[BLYP+D3] Ag3AsS4 in Pmn21, (100) surface, 15.5 Å film: IP = 5.3 eV
[GGA-PBEsol] monoclinic SrSnS2(010) slab in P2_1/m, t_film = 8.3 Å: surface energy = 0.5 J m-2
[HSE06+D3(BJ)] monoclinic HfTaSe2Te2 in P2/m, freestanding sheet, 2-layer (remark: doubtful): E_vac − EF = 4.6 eV
[r²SCAN] Pd2Zn5, film with its surfaces parallel to the (100) planes, thickness: approx. 13 Å: E_vac − EF = 4.4 eV
[EV93] monoclinic Pd2SeS3 in Pc (remark: doubtful: the gap is so narrow that the bands may be crossed or inverted): theoretical band gap = 0.1 eV
[GGA-PBEsol] modified spinel Mg2SiO4, point defect Fe_Mg (site 2 of 3), 1/16 substitution: net spin magnetization integrated over the cell = 4 μ_B, highest spin magnetic moment among all atomic sites = 3.377 μ_B
[HSE06] rhombohedral BaLaTe2(10-10) slab in R-3m, t_film = 6.7 Å: theoretical band gap = 0.0 eV
[HSEsol] Ti3WRu2, film with its surfaces parallel to the (110) planes, thickness ~9 Å, Pt replacing the outermost Ru atoms (remark: doubtful: this k-mesh is coarse for a metal): E_vac − EF = 4.7 eV